Computed values

amorphous-phase Hf₂Si₂O₅N₂, reaction Si-O + HF → Si-F + H-O of one molecule with one Si-O bond, lowest found in a search over such bonds by r²SCAN+rVV10 (remark: barely checked against measurements; a learned potential made the glass; probably about 0.2 eV too low, to judge by coupled cluster on molecules; the search is unsure in glasses with a metal; the molecule may have easier ways to react; the attacked bond doesn't fully break) => saddle-point energy (isolated molecule + pristine glass taken as zero) -0.52 eV
amorphous-phase SiO₂, reaction Si-O + H2 → Si-H + H-O of one molecule with one Si-O bond, at one 1.62 Å bond picked for a low transition state, with the attacked Si bonded to 4 O, and the leaving O to 2 Si at an angle of 132° to the bond by rev-vdW-DF2 on r²SCAN+rVV10 geometries (remark: barely checked against measurements; a learned potential made the glass; probably about 0.2 eV too low, to judge by coupled cluster on molecules) => saddle-point energy (isolated molecule + pristine glass taken as zero) 2.04 eV, activation barrier ΔE‡ referenced to the molecule's most stable precursor state at the bond 2.13 eV
amorphous Si3N4 with 4.3 NH2 and 4.3 NH per nm², reaction [C6H5S]* + MoO2Cl2 → Cl* + [C6H5S]MoO2Cl at a full inhibitor layer of benzenethiol (bound by PhSH + NH2* → C6H5S* + NH3; 3.4 per nm²), 1.16 nm² cell by ωB97M-V//r²SCAN+rVV10 (remark: not checked against measurements; its edge-sharing tetrahedra may be unusually reactive; one patch of a glass that a learned potential made; the slab has a lower form) => ETS − E(separated reactants) 1.02 eV, activation barrier from the adsorbed state 1.69 eV, reaction energy with the products still adsorbed, referenced to the separated reactants -0.56 eV, energy of the separated products relative to the separated reactants 0.35 eV
amorphous HfO₂ with 6.7 OH/nm², reaction MoO2Cl2 → MoO2Cl* + Cl* at a full inhibitor layer of butanethiol (bound by BuSH + OH* → C4H9S* + H2O; 3.3 per nm²), less one molecule per cell,, 1.19 nm² cell by rev-vdW-DF2//r²SCAN+rVV10 (remark: not checked against measurements; from a constrained structure, not a true saddle; one patch of a glass that a learned potential made) => ETS − E(separated reactants) -0.86 eV, activation barrier from the adsorbed state 0.13 eV, ΔE‡ shift of the TS level by the inhibitor (inhibited − uninhibited, best site on each) 0.48 eV
W (110), bare, reaction [C6H13S]* + HfCp(NMe2)3 → NMe2* + [C6H13S]Hf(C5H5)(NMe2)2 (HfCp(NMe2)3 = (cyclopentadienyl)tris(dimethylamido)hafnium) at a full inhibitor layer of hexanethiol (bound by HexSH → C6H13S* + ½ H2; 6.1 per nm²), less one molecule per cell,, 1.48 nm² cell by optB88-vdW//r²SCAN+rVV10 (remark: not checked against measurements; from a constrained structure, not a true saddle; the reference layer relaxed to a lower form) => ETS − E(separated reactants) 6.73 eV, activation barrier from the adsorbed state 7.77 eV
hydroxylated monoclinic ZrO₂(1̄11) with 4.5 bridging OH nm⁻², reaction O-H* + MoOF4 → O-MoF4(OH)*, 1.33 nm² cell by HSE06-D3(BJ)//r²SCAN+rVV10 (remark: r2SCAN+rVV10 missed its lab check on barriers; other bonds change too) => ETS − E(separated reactants) -1.45 eV
Cu (111), bare, reaction HfCp(NMe2)3 → C11H22HfN3* + H* (by C-H scission; HfCp(NMe2)3 = (cyclopentadienyl)tris(dimethylamido)hafnium) at a full inhibitor layer of hexanethiol (bound by HexSH → C6H13S* + ½ H2; 6.1 per nm²), 1.48 nm² cell by rev-vdW-DF2//r²SCAN+rVV10 (remark: not checked against measurements; a surface atom is drawn up, over an unknown barrier; from a constrained structure, not a true saddle; its electronic state is in doubt) => ETS − E(separated reactants) 4.33 eV, activation barrier from the adsorbed state 4.75 eV, ΔE‡ shift of the TS level by the inhibitor (inhibited − uninhibited, best site on each) 4.67 eV
amorphous-phase TiO₂, reaction Ti-O + H2 → Ti-H + H-O of one molecule with one Ti-O bond, at one 1.83 Å bond picked for a low transition state, with the attacked Ti bonded to 6 O, and the leaving O to 2 Ti at an angle of 146° to the bond by r²SCAN+rVV10 (remark: barely checked against measurements; a learned potential made the glass; other bonds change too; probably about 0.2 eV too low, to judge by coupled cluster on molecules; the search is unsure in glasses with a metal; reducing the cations instead may be far more favourable; the attacked bond doesn't fully break; a higher saddle may lie on the way) => saddle-point energy (isolated molecule + pristine glass taken as zero) 1.17 eV, activation barrier ΔE‡ referenced to the molecule's most stable precursor state at the bond 0.87 eV